Computed values

[hybrid DFT (HSE06)] alpha-tin(II) oxide, complex of Ga at the Sn position and K at the Sn position (Ga(Sn)–K(Sn)): binding energy (p-type limit, EF = Ev, energy cost of separating the pair) = 0.47 eV, binding energy (EF = Ev + Eg/2, energy cost of separating the pair) = 0.24 eV, binding energy (n-type limit, EF = Ec, energy cost of separating the pair) = -0.07 eV, binding energy (neutral pair from neutral constituents, energy cost of separating the pair) = 0.63 eV